Computed values

PBEsol on HSE06 geometries predicts that the Sn_{As} defect in zinc-blende gallium(III) arsenide (No. 216) (charge 0, spin 1/2, about C1 symmetry, nucleus: As with 4 Ga at 2.45 to 2.47 Å, 3.99 Å from the atom with the most spin) (remark: probably depends on the cell's size; sensitive to the k-mesh; rough, as it's sensitive to the k-mesh) has a ⁷⁵As nuclear quadrupole coupling constant of -5.75 MHz.